First-principles data

Task: estimate the rev-vdW-DF2 result for the band of the bend of OH bonded to Si (mixed with the motion of the slab's own bonds; the higher in wavenumber of 2 such; one mode per cell) at the reacting site before the step O-H* + SiPh(OMe)3 → O-SiPh(OMe)2* + MeOH on amorphous SiO2 with 4.1 OH per nm² (1.5 nm² cell) (remark: not checked against measurements; one small patch, and a learned potential made the glass; less sure, as it couples to atoms that were held).
Answer: I_IR per cell (E ⊥ surface) 87 km/mol